Computed values

When Ta3WSe2S6 in Imm2 is calculated with r2SCAN, the polarised reflectance contrast ΔR at 633 nm is 7 points.

We ran r2SCAN on Y5GeTe5 in C2/m and found that its polarised reflectance contrast ΔR at 633 nm is 5 points, its mean imaginary relative permittivity ε″ due to interband transitions in the 800–2500 nm range is 2.2, its mean absorption cross section per unit volume of a small sphere in water at wavelengths from 700 to 1350 nm is 3.8 μm² per μm³ and its mean absorption cross section per unit volume of a small sphere in water at wavelengths from 400 to 700 nm is 9.3 μm² per μm³.

We ran r2SCAN on cubic NaWO3 and found that its polarised reflectance contrast ΔR at 633 nm is 0 points, its mean imaginary relative permittivity ε″ due to interband transitions in the 800–2500 nm range is 0.8, its mean absorption cross section per unit volume of a small sphere in water at wavelengths from 700 to 1350 nm is 4.6 μm² per μm³ and its mean absorption cross section per unit volume of a small sphere in water at wavelengths from 400 to 700 nm is 54.8 μm² per μm³.

We ran r2SCAN on rock-salt zirconium nitride and found that its polarised reflectance contrast ΔR at 633 nm is 0 points, its mean imaginary relative permittivity ε″ due to interband transitions in the 800–2500 nm range is 0.488, its mean absorption cross section per unit volume of a small sphere in water at wavelengths from 700 to 1350 nm is 0.5 μm² per μm³ and its mean absorption cross section per unit volume of a small sphere in water at wavelengths from 400 to 700 nm is 70.2 μm² per μm³.

When La4Bi3Se in P2/c is calculated with r2SCAN, the polarised reflectance contrast ΔR at 633 nm is 1 points.

When ScHf2N3 in P-3m1 is calculated with r2SCAN, the polarised reflectance contrast ΔR at 633 nm is 4 points and the CIELAB a* − b* is -49.6.

When Pr3SbTe2 in Immm is calculated with r2SCAN+rVV10, the polarised reflectance contrast ΔR at 633 nm is 1 points and the CIELAB a* − b* is 2.2.

When NaCu2Te2 in P-3m1 is calculated with r2SCAN, the polarised reflectance contrast ΔR at 633 nm is 16 points.